Simulation summary

Task: estimate the r2SCAN+rVV10 result for Hf impurity at the coincidence-matched Cu(111)/bilayer-graphene heterointerface (1 solute atom/0.66 nm², supercell matching 12:13 surface cells, rotation θ = 16.1°, ε(graphene) = -1.5%, -1.5%) (remark: not checked against measurements; an idealized interface, with no sites tried inside the graphene).
Answer: free-surface segregation energy in copper, solute on the Cu fracture surface, referenced to a bulk substitutional site (negative if bound) -0.11 eV

Q: What does optB88-vdW//rev-vdW-DF2 give for the reaction Al(CH3)3* → Al(CH3)2* + CH3* on Al-terminated Al3Ti(110) precovered with 3.6 N(CH3)2 per nm² (1.4 nm² cell) (remark: the same calculation in rev-vdW-DF2 missed its lab check on clean surfaces' barriers; the layer rearranges into a higher form than its reference, and a lower one may exist; an adsorbed state may be short-lived; the barrier may be far too high, as the top wasn't joined to the reactant; no saddle, as the path falls straight to the products; further bonds break past the saddle)?
A: The maximum energy along the proposed path relative to the separately adsorbed products is 1.12 eV.

Task: estimate the r2SCAN on HSE06 geometries result for a complex of an interstitial H atom and Zr-site La in m-ZrO$_2$ (charge -1, spin 1/2, about C1 symmetry, nucleus: Zr with 7 O at 2.06 to 2.28 Å, 3.58 Å from the atom with the most spin) (remark: this charge is never the stable one).
Answer: Voronoi spin population of the atom 0.017 electrons

Task: estimate the HSE06 on r2SCAN geometries result for an O atom (bonded to 2 In and 1 Ga; 3.20 Å from the defect) at interstitial H (charge -1; as a hydroxyl; nearest metals Ga at 2.4 Å, In at 2.7 Å, In at 2.7 Å, In at 2.9 Å and In at 3.1 Å) in amorphous multicomponent oxide with In, Ga and Zn cations in a mole ratio of 4:1:1 (remark: such values missed their lab check; a learned potential made the glass; metals trap two of the electrons, and in HSE06 such forms are almost never as stable as charge +1; includes a lasting rearrangement of the glass).
Answer: ¹⁷O QCC (C_Q) 5.60 MHz

Task: estimate the HSE06 + one-dimensional multiphonon theory result for a complex of substitutional N and substitutional Ge in Si (total magnetization (μB): 1 for q = 0, 0 for q = -1) (remark: such values missed their lab check badly, and real capture can be far faster).
Answer: direct non-radiative multiphonon capture cross-section for electrons at 300 K, defect initially in charge state 0 5.4e-14 cm², direct non-radiative multiphonon capture cross-section for electrons at 150 K, defect initially in charge state 0 9.5e-14 cm², direct non-radiative multiphonon capture cross-section for electrons at 450 K, defect initially in charge state 0 3.8e-14 cm², C$_n$ (300 K, direct multiphonon capture, defect charge q = 0 before capture) 1.1e-06 cm³/s and apparent activation energy for thermally activated electron capture, from σ$_n$(T) near 300 K, capture at charge 0 -0.02 eV

Task: estimate the RPBE//rev-vdW-DF2 result for the reaction CoCp(CO)2(g) + 1/2 CH3CH2OH(g) → Co(s) + CpH(g) + 1/2 CH3CHO(g) + 2 CO(g) (remark: this method missed its lab check, putting depositions too far uphill).
Answer: reaction energy (electronic) 1.87 eV, ΔG at 200 °C with each gas at 1 bar 0.26 eV, ΔG at 300 °C with each gas at 1 bar -0.04 eV and ΔG at 400 °C with each gas at 1 bar -0.33 eV

Task: estimate the PBEsol on HSE06 geometries result for a complex of Hf-site Nb and Hf-site In in monoclinic HfO$_2$ (space group P2$_1$/c) (charge +1, spin 1/2, about C1 symmetry, nucleus: Nb with 7 O at 1.88 to 2.26 Å, part of the defect, 3.75 Å from the atom with the most spin) (remark: transition-metal guests' couplings missed their lab check).
Answer: ⁹³Nb Fermi contact hyperfine coupling a$_{iso}$ -2.25 MHz and anisotropic hyperfine constant b of ⁹³Nb (A∥ = a + 2b) 0.04 MHz

Task: estimate the BEEF-vdW on rescaled rev-vdW-DF2 geometries result for an interstitial H atom in the subsurface layers of the Al/Ru-terminated RuAl(110) slab (H: 1.3 at./nm², strongest-binding site ≤ 2.15 Å deep) (remark: the same calculation in rev-vdW-DF2 missed its lab check on pure metals).
Answer: hydrogen absorption energy E$_{abs}$ referenced to gas-phase 1/2 H$_2$ (negative values are exothermic) 0.54 eV and relative energy vs. surface H 1.03 eV

Task: estimate the HSE06 ΔSCF on r2SCAN+rVV10 geometries result for a Zn atom (in C2H5Zn; bonded to C, and to 2 O of the surface) of the adsorbed product of the step ZnEt2 → ZnEt* + Et* on bare rutile TiO2(110) (coverage 0.87 per nm²) (remark: not checked against measurements; the product may have lower forms).
Answer: Zn 2p3/2 core-level binding-energy shift relative to Zn with 2 C neighbours in gaseous DEZ -0.63 eV

Task: estimate the BEEF-vdW on rev-vdW-DF2 geometries result for an ordered monolayer of the carboxylic acid C5H10O2 (R-COOH → RCOO* + ½ H2, R = butyl) on pristine Ir(111) (molecules packed at 4.49 per nm², 2 to a cell) (remark: this kind of calculation missed its lab check; such changes were mostly too negative).
Answer: Φ$_{coated}$ − Φ$_{uncoated}$ -1.95 eV

Task: estimate the LAK on r2SCAN geometries result for an In atom (bonded to 5 O; 3.37 Å from the defect) at interstitial H (charge +1; as a hydroxyl; nearest metals Zn at 2.3 Å, Zn at 2.5 Å, Zn at 2.5 Å, Zn at 2.6 Å and Ga at 2.8 Å) in amorphous multicomponent oxide with In, Ga and Zn cations in a mole ratio of 2:1:3 (remark: such values missed their lab check, which had only other elements; a learned potential made the glass).
Answer: indium-115 quadrupolar coupling C_Q 228 MHz

Task: estimate the PBEsol ΔSCF on r2SCAN geometries result for a complex of a Sn vacancy and O-site F in romarchite (SnO) (charge -1, atom: F with 3 Sn at 2.27 to 2.34 Å and 4 O at 2.62 to 2.86 Å, part of the defect) (remark: such values missed their lab check, which had only other elements).
Answer: F 1s XPS chemical shift vs. F on the O site (q = +1) -0.77 eV

Task: estimate the binary-encounter-Bethe (BEB) theory on G0W0 levels//ωB97X-D3(BJ) result for gaseous Ni(CO)3(thf) (name: tricarbonyl(tetrahydrofuran)nickel) (remark: not checked against measurements).
Answer: total ionization cross section at an incident electron energy of 50 eV 22.9 Å², total ionization cross section at an incident electron energy of 70 eV 25.3 Å², total ionization cross section at an incident electron energy of 100 eV 25.8 Å², total ionization cross section at an incident electron energy of 200 eV 22.2 Å², total ionization cross section at an incident electron energy of 500 eV 14.1 Å² and total ionization cross section at an incident electron energy of 1000 eV 8.87 Å²

Q: What does optB88-vdW//rev-vdW-DF2 give for the elementary step AlClI$_3$* → AlI$_3$* + Cl* on D0₂₃-type ZrAl$_3$(110) with Al termination (remark: this method puts whole depositions too far uphill)?
A: The reaction energy at infinite separation of the adsorbed species is -0.96 eV.

Q: What does rev-vdW-DF2 give for the band of the Si-C stretch of C bonded to two C and Si (mixed with the C-C stretch of CH bonded to two C; bend of CH bonded to two C; one mode per cell) at the reacting site after the step O-H* + SiPh(OMe)3 → O-SiPh(OMe)2* + MeOH on amorphous SiO2 with 4.1 OH per nm² (1.5 nm² cell) (remark: not checked against measurements; one small patch, and a learned potential made the glass; the product may have lower forms)?
A: The out-of-plane IR intensity per cell is 15 km/mol.

Q: What does DFT-r2SCAN give for an In atom (neighbours O at 2.12, 2.14, 2.18, 2.21, 2.22 and 2.29 Å; nearest metal In at 3.00 Å; 4.63 Å from the defect) at an O vacancy with one H 3.3 Å away (charge 0; as H on metal; the missing O was bonded to 3 In; the metals nearest to the vacant site are In at 1.6 Å, In at 2.1 Å, In at 2.4 Å, In at 3.1 Å and In at 3.8 Å) in glassy In$_2$O$_3$ (remark: a learned potential made the glass; this form is never the stable one in HSE06)?
A: The s-like net spin within the atom's PAW radius is 0.003 electrons, the p-orbital spin population in the atom's PAW sphere is 0.003 electrons and the spin-up minus spin-down d occupation in the atom's PAW sphere is 0.002 electrons.